[r²SCAN] ordered In₀.₂₅Al₀.₇₅P (space group P4̄3m), tin atom occupying an aluminum lattice site, ordered alloy: Q_Bader(Sn), q = +1 = 1.08 e